{"compound": "ordered CaIn₀.₅Ga₀.₅N", "space_group": "P4mm, no. 99", "method": "DFT-LDA", "remark": "without LO-TO splitting", "highest Γ-point phonon frequency [cm-1]": 710}